DFT results

Cu2ZnSiSe4 (space group I-42m) / DFT (r2SCAN) / density ρ: 5.27 g/cc / energy relative to the most stable decomposition products: 6 meV per atom / cohesive energy of the solid: 3.49 eV/atom; vs experiment: Cu2ZnSiSe4 (orthorhombic wurtz-stannite, Pmn21): density = 5.25 g/cm³ (calculated from X-ray cell)
Ba5Hf4TaN10 (space group P4/n) / r2SCAN+rVV10 / density ρ: 8.17 g/cc / cohesive energy of the solid: 6.27 eV/atom / Fermi-level density of states: 0.19 per eV per atom
V4O9 (space group C2/c) / r2SCAN+U / density ρ: 2.91 g/cc / energy relative to the most stable decomposition products: 5 meV per atom; vs experiment: V4O9 (orthorhombic, Pnma): density = 3.77 g/cm³ (X-ray density)
Fe7AlB6 (space group Pmma) / DFT (r2SCAN) / density ρ: 6.54 g/cc / energy relative to the most stable decomposition products: 14 meV per atom / cohesive energy of the solid: 5.51 eV/atom / Fermi-level density of states: 0.36 per eV per atom
Ga3AsS3 (space group Pc) / r2SCAN+rVV10 / density ρ: 4.07 g/cc / energy relative to the most stable decomposition products: 9 meV per atom / cohesive energy of the solid: 3.75 eV/atom
Sc4ON3 (space group P4/mmm) / DFT (r2SCAN) / density ρ: 4.39 g/cc / energy relative to the most stable decomposition products: 19 meV per atom / cohesive energy of the solid: 6.66 eV/atom / Fermi-level density of states: 0.16 per eV per atom
CuMnO3 (space group P-1) / r2SCAN+U / density ρ: 5.71 g/cc / energy relative to the most stable decomposition products: 11 meV per atom
PdAgBi (space group P63/mmc) / r2SCAN+rVV10 / density ρ: 11.82 g/cc / cohesive energy of the solid: 3.47 eV/atom / Fermi-level density of states: 0.323 per eV per atom
Sr2SnGeTe4 (space group R-3m) / DFT (r2SCAN) / density ρ: 5.36 g/cc / energy relative to the most stable decomposition products: 97 meV per atom / cohesive energy of the solid: 3.47 eV/atom
Y3NiPd (space group Pnnm) / DFT (r2SCAN) / density ρ: 6.04 g/cc / energy relative to the most stable decomposition products: 12 meV per atom / cohesive energy of the solid: 4.74 eV/atom / Fermi-level density of states: 0.81 per eV per atom
Ta3W12MoN24 (space group P-31m) / DFT (PBEsol) / density ρ: 12.09 g/cc / energy relative to the most stable decomposition products: -16 meV per atom / Fermi-level density of states: 0.14 per eV per atom
ZnGa2SiAs4 (space group I-42m) / DFT (r2SCAN) / density ρ: 5.00 g/cc / energy relative to the most stable decomposition products: 1 meV per atom / cohesive energy of the solid: 3.28 eV/atom
GdBi18Sb5Se36 (space group Pm) / r2SCAN+rVV10 / density ρ: 7.05 g/cc / energy relative to the most stable decomposition products: 25 meV per atom / cohesive energy of the solid: 3.14 eV/atom
Ba8Hf3Sb4O24 (space group Cmmm) / DFT (r2SCAN) / density ρ: 7.32 g/cc / energy relative to the most stable decomposition products: 15 meV per atom / cohesive energy of the solid: 5.77 eV/atom
Mg5Pt6Tl (space group P4/mmm) / DFT (PBEsol) / density ρ: 13.03 g/cc / energy relative to the most stable decomposition products: 50 meV per atom / Fermi-level density of states: 0.25 per eV per atom
MgHfPd2Cd (space group C2/m) / DFT (r2SCAN) / density ρ: 9.84 g/cc / energy relative to the most stable decomposition products: 0 meV per atom / cohesive energy of the solid: 4.07 eV/atom / Fermi-level density of states: 0.27 per eV per atom
Mn8Fe6Si4Bi5 (space group Cmmm) / DFT (r2SCAN) / density ρ: 8.59 g/cc / energy relative to the most stable decomposition products: 231 meV per atom / cohesive energy of the solid: 3.62 eV/atom / Fermi-level density of states: 0.51 per eV per atom
Ni(IO3)2 (space group P3) / r2SCAN+U / density ρ: 5.29 g/cc / energy relative to the most stable decomposition products: 21 meV per atom; vs experiment: Ni(IO3)2 (phase not stated): density = 5.07 g/cm³ (298 K)
BaSiC3 (space group P63/mmc) / DFT (r2SCAN) / density ρ: 4.10 g/cc / energy relative to the most stable decomposition products: 17 meV per atom / cohesive energy of the solid: 6.15 eV/atom / Fermi-level density of states: 0.31 per eV per atom
Zr30In5CBi18 (space group P-31m) / DFT (PBEsol) / density ρ: 9.83 g/cc / energy relative to the most stable decomposition products: 22 meV per atom / Fermi-level density of states: 0.46 per eV per atom
BeWN2 (space group R3m) / DFT (r2SCAN) / density ρ: 10.34 g/cc / energy relative to the most stable decomposition products: -89 meV per atom / cohesive energy of the solid: 6.25 eV/atom
SbAs3O6 (space group P212121) / r2SCAN+rVV10 / density ρ: 4.74 g/cc / energy relative to the most stable decomposition products: 42 meV per atom / cohesive energy of the solid: 4.21 eV/atom
Tl2OsO6 (space group P42/mnm) / DFT (r2SCAN) / density ρ: 9.53 g/cc / energy relative to the most stable decomposition products: 75 meV per atom / cohesive energy of the solid: 4.14 eV/atom / Fermi-level density of states: 0.18 per eV per atom
Zr5Al4 (space group P63/mcm) / DFT (r2SCAN) / density ρ: 5.24 g/cc / energy relative to the most stable decomposition products: 64 meV per atom / cohesive energy of the solid: 5.21 eV/atom / Fermi-level density of states: 0.68 per eV per atom